Calculated properties

* Ca1 Ir2 O6(10-11) slab (P-31m), film thickness 6.6 Å: r²SCAN+D3(BJ)-ATM largest atomic spin magnetic moment 0.875 Bohr magnetons